{"formula": "antifluorite Ca2Si", "xc": "BLYP+D3(BJ)", "compression modulus [GPa]": 42}
{"formula": "ZnSnPSb", "sg": "I2_12_12_1", "xc": "PBEsol", "compression modulus [GPa]": 58}
{"formula": "Al4TeSe2S", "sg": "P3m1", "xc": "PBE+D3(BJ)", "compression modulus [GPa]": 30}
{"formula": "In4PAs2Sb", "sg": "Pm", "xc": "MACE-MPA-0 (machine-learned potential)", "compression modulus [GPa]": 50}
{"formula": "tin carbide SnC", "sg": "P6_3/mmc", "xc": "MACE-MPA-0 (machine-learned potential)", "remark": "doubtful: it relaxed to a cell whose proportions differ from the given one's by over 8%", "compression modulus [GPa]": 144}
{"formula": "aluminum tungsten nitride AlWN2", "sg": "R-3m", "xc": "PET-MAD-S 1.6 (machine-learned potential)", "compression modulus [GPa]": 329}
{"formula": "L12 ScPd3", "sg": "Pm-3m", "xc": "PBEsol", "compression modulus [GPa]": 169}
{"formula": "HfNb3C2N2", "sg": "P-6m2", "xc": "PBE", "compression modulus [GPa]": 287}